DFT results

compound; space group; method; remark; ΔE_mix vs. C2/m AsS and C2/m AsO [meV atom⁻¹]
As2SO; P-1; DFT-LDA; doubtful: it includes the strain energy of another functional's geometry; 22.83